Q: What does hybrid DFT (HSE06) give for C on O's site in MgO (Fm-3m) (net spin 0 μB at charge +4 and 1 μB at charge +3) (remark: it has rearranged away from the named sites; one charge is never the lowest (negative U); an unsure charge correction)?
A: The mass-weighted atomic displacement between the relaxed +4 and +3 charge states is 4.25 amu^½ Å and the maximum displacement of any atom between the q = +4 and q = +3 geometries is 0.53 Å.